{"compound": "Ge3O8Si", "space_group": "C2/m, No. 12", "system": "neutral Si vacancy (V(Si)), 48 atoms per supercell", "method": "r²SCAN", "total magnetic moment per cell [Bohr magnetons]": 4, "maximum local spin moment [Bohr magnetons]": 0.643}
{"compound": "TiSnS3Se", "space_group": "P3m1", "system": "neutral S interstitial, 24-atom cell", "method": "LDA", "remark": "doubtful", "total magnetic moment per cell [Bohr magnetons]": 0.000, "maximum local spin moment [Bohr magnetons]": 0.000}
{"compound": "Al3GaO6", "space_group": "R3, No. 146", "system": "Cd dopant on a Ga site (Cd(Ga)), site fraction 1/4", "method": "RPBE", "remark": "doubtful: a missing or small moment may come from starting with too little spin, or none", "total magnetic moment per cell [Bohr magnetons]": 0.000, "maximum local spin moment [Bohr magnetons]": 0.000}
{"compound": "Mo2S4Se2W", "space_group": "P3m1, No. 156", "system": "neutral Mo vacancy (V(Mo)) (next to 6 S), 36 atoms per supercell", "method": "LDA", "remark": "doubtful: the moment doesn't fit the electron count, so bands are partly filled on this k-mesh", "total magnetic moment per cell [Bohr magnetons]": 1.664, "maximum local spin moment [Bohr magnetons]": 0.212}
{"compound": "AlB5N3P3", "space_group": "Cm, No. 8", "system": "neutral N vacancy (V(N)) (site 2 of 3), 36 atoms per supercell", "method": "PBE+D3(BJ)", "remark": "doubtful: the moment doesn't fit the electron count, so bands are partly filled on this k-mesh", "total magnetic moment per cell [Bohr magnetons]": 0.851, "maximum local spin moment [Bohr magnetons]": 0.081}
{"compound": "antifluorite Li2S", "space_group": "Fm-3m", "system": "Cl substituting for S, 12.5% Cl", "method": "vdW-DF-cx", "remark": "doubtful", "total magnetic moment per cell [Bohr magnetons]": 0.393, "maximum local spin moment [Bohr magnetons]": 0.018}
{"compound": "AuAlAsBr", "space_group": "Cc", "system": "Si substituting for Al, 1 in 8", "method": "r²SCAN", "total magnetic moment per cell [Bohr magnetons]": 1, "maximum local spin moment [Bohr magnetons]": 0.209}
{"compound": "O5Ta2", "space_group": "Cmmm, No. 65", "system": "N dopant on an O site (N(O)) (site 1 of 3), dopant: N, 5%", "method": "WC", "total magnetic moment per cell [Bohr magnetons]": 1, "maximum local spin moment [Bohr magnetons]": 0.562}
{"compound": "cubic F2Sr", "system": "In dopant on a Sr site (In(Sr)), site fraction 1/8", "method": "PBEsol", "total magnetic moment per cell [Bohr magnetons]": 1, "maximum local spin moment [Bohr magnetons]": 0.288}
{"compound": "GeSi2O6", "space_group": "C2", "system": "N substituting for O (site 1 of 3), 2.78% N", "method": "PBE", "total magnetic moment per cell [Bohr magnetons]": 1, "maximum local spin moment [Bohr magnetons]": 0.542}
{"compound": "GeSi2N4", "space_group": "R3m", "system": "C substituting for N (site 3 of 4), 1 in 16", "method": "r²SCAN", "total magnetic moment per cell [Bohr magnetons]": 0.999, "maximum local spin moment [Bohr magnetons]": 0.340}
{"compound": "Al4As5Ga2P", "space_group": "P3m1, No. 156", "system": "neutral Ga antisite on the As site (Ga(As)) (site 4 of 5), 36 atoms per supercell", "method": "r²SCAN", "remark": "doubtful", "total magnetic moment per cell [Bohr magnetons]": 0.139, "maximum local spin moment [Bohr magnetons]": 0.017}